Formula; Space group; Case; Functional; Remark; Formation energy [eV]
Ba3Pt7Pd2; C2/m, monoclinic; neutral Vac_Pt center (7-fold site), 36-atom cell, μi = μi(pure element); DFT (r2SCAN); -; 1.68
CrMn2C; Cmcm, orthorhombic; neutral Vac_C center, 24-atom cell, μi = μi(pure element); vdW-DF-C09; doubtful: it includes the strain energy of another functional's geometry; 1.06
MnPd14Ag; P4/mmm, tetragonal; neutral Vac_Pd center (site 1 of 5), 32-atom cell, μi = μi(pure element); MS-PBEl; doubtful: it includes the strain energy of another functional's geometry; 1.44
Y2RhGa6; P-3, trigonal; neutral Rh_Ga center, 27-atom cell, μi = μi(pure element); PET-MAD-S 1.6 (machine-learned potential); -; -0.36
In3Ga2Al2Sb7; Cm, monoclinic; neutral Vac_In center (site 2 of 3), 42-atom cell, μi = μi(pure element); PBEsol+D3(BJ); doubtful: it includes the strain energy of another functional's geometry; 2.26
Y6GaAs2Se3; C2/m, monoclinic; neutral Ga_Se center (site 1 of 2), 36-atom cell, μi = μi(pure element); r2SCAN+SOC; doubtful: it includes the strain energy of another functional's geometry; 3.32
NiAgCu6; Pm, monoclinic; neutral Vac_Ag center, 32-atom cell, μi = μi(pure element); hybrid DFT (HSE06); doubtful: it includes the strain energy of another functional's geometry; 0.35
TaPd5Al; P4/mmm, tetragonal; neutral Vac_Ta center, 28-atom cell, μi = μi(pure element); DFT (r2SCAN); -; 2.13
TaNbC; P3m1; neutral Ta vacancy, 27-atom cell, from the pure elements; vdW-DF-C09; doubtful: it includes the strain energy of another functional's geometry; 5.49
Rh3In4; R-3m, rhombohedral; neutral Vac_Rh center (14-fold site), 28-atom supercell, Rh-rich conditions; PET-OMat-S (machine-learned potential); -; 0.64
HfCo2Al; Fm-3m, cubic; neutral Vac_Hf center, 32-atom cell, μi = μi(pure element); MACE-MPA-0 (machine-learned potential); -; 3.81
Y5CN4; R-3m; neutral Y vacancy (site 2 of 3), 30-atom cell, from the pure elements; hybrid DFT (HSE06); doubtful: it includes the strain energy of another functional's geometry; 8.98
Pb4SSeTe2; P2/m, monoclinic; neutral S_Te center (site 2 of 2), 32-atom cell, μi = μi(pure element); hybrid DFT (HSE06); doubtful: it includes the strain energy of another functional's geometry; 0.01
CdZnSe2; Pmn21; neutral Cd vacancy, 32-atom cell, from the pure elements; DFT (r2SCAN); -; 3.62
Ca2Ir3Si; R-3m; neutral Ir vacancy, 24-atom cell, from the pure elements; DFT (r2SCAN); -; 1.39
WMoAl2; P4mm, tetragonal; neutral Vac_W center, 32-atom cell, μi = μi(pure element); PET-OMat-S (machine-learned potential); -; 2.69
Ti5Sn4; P63/mcm, hexagonal; neutral Vac_Sn center (9-fold site), 36-atom supercell, Ti-rich conditions; optPBE-vdW; doubtful: it includes the strain energy of another functional's geometry; 2.54
CdZn2STe2; I-4m2, tetragonal; neutral Zn_i center, 30-atom cell, μi = μi(pure element); MACE-MPA-0 (machine-learned potential); -; 1.36
MgCoCrS4; Imma, orthorhombic; neutral Vac_Co center, 28-atom cell, μi = μi(pure element); DFT (PBEsol); -; 2.59
Nb13W3; Amm2, orthorhombic; neutral Vac_Nb center (site 3 of 7), 32-atom supercell, Nb-rich conditions; r2SCAN+SOC; doubtful: it includes the strain energy of another functional's geometry; 3.32
Sr2AuBi; P4/mmm, tetragonal; neutral Vac_Sr center, 32-atom cell, μi = μi(pure element); hybrid DFT (HSE06); doubtful: it includes the strain energy of another functional's geometry; 2.36
AgTl2AsSe4; P1; neutral As-on-Tl antisite (next to 1 Ag, 1 As, 6 Se and 2 Tl), 32-atom cell, from the pure elements; hybrid DFT (HSE06); doubtful: it includes the strain energy of another functional's geometry; 1.39
AuCu2GeTe4; I-42m, tetragonal; neutral Ge_i center, 32-atom cell, μi = μi(pure element); SevenNet-l3i5 (machine-learned potential); -; 0.54
NbMoNi2Al4; P-4m2, tetragonal; neutral Ni_Al center (next to 4 Al, 4 Nb and 4 Ni), 32-atom cell, μi = μi(pure element); hybrid DFT (HSE06); doubtful: it includes the strain energy of another functional's geometry; 0.40